compound, space group, case, method, remark, result, experimental value
Hf2MoIn, P4/mmm, -, OFR2, -, calculated band gap 0.0 eV, -
MgZn2O3, I-4m2, "+2% biaxial strain in the (110) plane, other dimensions held", DFT-LDA, -, strain energy 8.473 meV atom⁻¹; mean in-plane stress σ∥ (positive = tensile) 5.588 GPa, -
ScTiRu, Pmmm, -, r²SCAN, -, density of electronic states g(E) within roughly 0.4 eV on either side of the Fermi level 0.849 states/eV per atom, -
orthorhombic Co3Ir, Imm2, -, PBEsol+DMFT, -, calculated band gap 0.0 eV, -
trigonal O2Pr2S, P-3m1, "+1.5% biaxial strain in (11-20), no Poisson relaxation", PBEsol+U+SOC, -, magnetic moment per atom 0.8 μB per atom, -
rhombohedral CoPt, R-3m, external pressure of 10 GPa, r²SCAN, -, density of electronic states g(E) within roughly 0.2 eV on either side of the Fermi level 0.849 states/eV per atom; mean Fermi speed 4.475 10⁵ m/s; near-EF spin polarization -63.46 %; highest spin magnetic moment among all atomic sites 2.006 μB, "CoPt (CuAuI type, P4/mmm) at ambient pressure: ordered moment 1.6 μB (for Co, atomically ordered)"
tetragonal CHfN3V3, P4/mmm, with the lattice vectors of Ti3HfCN3, rVV10, doubtful, density of electronic states g(E) within roughly 0.2 eV on either side of the Fermi level 0.883 states/eV per atom; near-EF spin polarization -1.11 %; highest spin magnetic moment among all atomic sites 1.236 μB, -
tetragonal FePt2Zn, P4/mmm, "+2.4% biaxial strain in (001), no Poisson relaxation", SOGGA, doubtful, "magnetocrystalline anisotropy energy (positive for an easy axis) -0.067 meV atom⁻¹; MCA energy density (+ easy axis, − easy plane) -0.753 MJ/m³", -
orthorhombic Co5NiTi6, Immm, -, MACE-MPA-0 (machine-learned potential), -, "Hill shear modulus 36.83 GPa; Hill-averaged Young's modulus 102.6 GPa; isotropic Poisson ratio (VRH) 0.393; speed of sound (longitudinal, polycrystalline) 5.603 km/s; shear sound speed (polycrystalline) 2.355 km/s; elastic-constant Debye temperature TD 334.3 K", -
orthorhombic AgCoFeV, Pmmm, -, PET-OMat-S (machine-learned potential), -, formation energy 0.2 eV per atom, -
tetragonal Co4Ni4Pd4Pt, I4/m, -, PET-OMat-S (machine-learned potential), -, formation energy 0.0 eV per atom, -
Zr3TiAs4, P3m1, -, HSE, -, formation energy -1.3 eV per atom, -
triclinic C3H6N8, P-1, external pressure of 1.5 GPa, r²SCAN+D3(BJ), doubtful, direction-averaged hole mass mh (harmonic mean) 3.116 m0, -
rhombohedral AgCo3In2Sn2, R3m, -, PET-OMat-S (machine-learned potential), -, lowest zone-centre optic mode frequency (negative when imaginary) 60.10 cm^-1, -
rhombohedral Ca3Ir2O6, R-3c, -, GGA-PBEsol, -, CBM effective mass 1.32 m0, -
monoclinic Al8CoNi4Rh, P2/m, -, TM, doubtful: it includes the strain energy of another functional's geometry, formation energy -0.6 eV per atom, -
rhombohedral Cl6KNaSr2, R3, ε_biax = -1.6% in the (10-10) plane, LC-ωPBE, -, calculated minimum direct energy gap 12.02 eV, -
rhombohedral Al2Co3Se6, R3, UUD spin structure, r²SCAN, -, magnetic moment per atom 0.3 μB per atom, -
monoclinic CuPtSc3, P2/m, -, vdW-DF3-opt2, -, formation energy -0.6 eV per atom, -
Ga4BPAs4, Imm2, +2% biaxial strain in the (100) plane, HSE, -, calculated minimum direct energy gap 1.025 eV; strain energy 9.560 meV atom⁻¹; mean in-plane stress σ∥ (positive = tensile) 3.688 GPa, -
orthorhombic Ag2SiTe3, Imm2, -, r²SCAN, -, compression modulus 45 GPa, -
cubic N8SnZr5, F-43m, -, HSE, -, formation energy -1.3 eV per atom, -
PbGeSi4N8, I-4, +3% shear strain between [100] and [001], MACE-MPA-0 (machine-learned potential), -, strain energy 3.583 meV atom⁻¹; τ_shear 3.393 GPa, -
orthorhombic Ir2Sb2TaY, Pmn21, -, r²SCAN+rVV10, -, calculated band gap 1.0 eV, -